Computed values

[r²SCAN+U] rhombohedral Al3FeO6 in R-3c: mean atomic volume = 9 Å3/atom
[r²SCAN+rVV10] MgZrF6 in R-3: mean atomic volume = 14 Å3/atom
[r2SCAN] La2Ni7 in R-3m: theoretical density = 8.66 g cm⁻³, formation energy with respect to competing phases = -1 meV/atom, cohesive energy of the solid = 4.75 eV atom⁻¹, DOS at EF = 0.66 per eV per atom [experiment: La2Ni7 (Ce2Ni7 type, P63/mmc): density 8.36 g/cm³ (X-ray density, X-ray powder diffraction)]
[HSE06] monoclinic RhI2Cl in C2/m: calculated minimum direct energy gap = 2.13 eV
[HSE06] spinel cadmium indium selenide: calculated band-gap energy = 1.1 eV [experiment: CdIn2Se4 (α, P-42m): band gap 1.55 eV (indirect, photoconductivity)]
[r²SCAN+rVV10] NaTl2YCl6 in R-3: mean atomic volume = 28 Å3/atom
[r²SCAN+U] rhombohedral FeCuAc2O6 in R-3: theoretical density = 9.03 g cm⁻³, formation energy with respect to competing phases = -8 meV/atom
[r²SCAN+U] triclinic VNiF8 in P-1: mean atomic volume = 13 Å3/atom
[r2SCAN] trigonal ordered Cs1.5Li1.5As in P-3m1: theoretical density = 3.32 g cm⁻³, formation energy with respect to competing phases = 128 meV/atom, cohesive energy of the solid = 2.08 eV atom⁻¹
[r2SCAN] orthorhombic AlScSi in Cmcm: elastic shear modulus = 72.8 GPa, Young's modulus = 177 GPa
[r²SCAN+U] CrNbVO6 in P-421m: total magnetic moment per atom = 0.4 μB per atom
[r²SCAN+U] rhombohedral Tc2CrNaO6 in R3: largest site-resolved magnetic moment = 2.36 μ_B, energy of the lowest non-ferromagnetic order relative to the ferromagnetic state = -139.3 meV per magnetic atom
[PBE] hexagonal InPd3 in P63/mmc: total magnetic moment per atom = 0.0 μB per atom
[r2SCAN] hexagonal CrTiC2 in P63/mmc: K0 = 277 GPa
[r²SCAN with spin-orbit coupling] orthorhombic GaZnAsTe in Pmn21: CBM spin splitting (r2SCAN) = 0.000 meV, r2SCAN Rashba coefficient αR at the CBM = 0.05 eV Å, r²SCAN single-axis weight of the spin polarisation at the bottom of the conduction band = 52 %, overall single-axis fraction of the CBM spin texture (r2SCAN) = 52 %, valley splitting energy at the top of the valence band with the r2SCAN meta-GGA = 0.000 meV
[PBEsol+DMFT at 600 K] Rb2NiPdF6 in P4/mmm, double counting: following, kelvin: 600: share of the density of states projected onto magnetic ions at the poorer gap edge in dynamical mean-field theory (0 if there is no gap or a wide band sets it) = 83 %